Calculated properties

Ga32As8P23N (P-42m, no. 111) was studied in r2SCANh, where its calculated band-gap energy (incl. SOC) equals 1.56 eV, its theoretical density equals 4.53 g cm⁻³ and its energy relative to the most stable decomposition products equals 30 meV per atom.

Rb17BaMg9OF35 (I4mm, no. 107) was studied in HSE, where its calculated band-gap energy (incl. SOC) equals 5.07 eV.

Zn15PdTe15 (Pmn21, no. 31) was studied in HSE, where its calculated band-gap energy (incl. SOC) equals 1.46 eV.

Within HSE, Tb7BiO12 (Pcca, no. 54) (remark: 4f levels left out) is found to have a calculated band-gap energy (incl. SOC) of 3.43 eV.

TlMg3Zn8Te12 (P1, no. 1) was studied in HSEsol, where its calculated band-gap energy (incl. SOC) equals 0.83 eV, its theoretical density equals 5.37 g cm⁻³ and its energy relative to the most stable decomposition products equals 49 meV per atom.

Within r2SCANh, CuIn8Al7O24 (P-6m2, no. 187) is found to have a calculated band-gap energy (incl. SOC) of 1.42 eV, a theoretical density of 5.96 g cm⁻³ and an energy relative to the most stable decomposition products of 50 meV per atom.

Within HSE, Rb9Mg3H14F (I4/mcm) is found to have a calculated band-gap energy (incl. SOC) of 4.10 eV.

Ba23PbMo8O48 (P-1, no. 2) was studied in HSEsol, where its calculated band-gap energy (incl. SOC) equals 2.66 eV, its theoretical density equals 6.29 g cm⁻³ and its energy relative to the most stable decomposition products equals 33 meV per atom.